formula; system; theory; mean Al bond length in the bulk-like region of a domain [Å]; mean Zn bond length in the bulk-like region of a domain [Å]; mean Hf bond length in the bulk-like region of a domain [Å]; lav(Al), domain wall [Å]; lav(Zn), domain wall [Å]; lav(Hf), domain wall [Å]
180° ferroelectric domain wall lying in the (10-10) plane of wurtzite Al0.500Zn0.250Hf0.250N; IDB* (zigzag) domain wall, one random supercell of 216 sites, no configurational averaging; r2SCAN+rVV10; 1.908; 2.052; 2.056; 1.907; 2.044; 2.067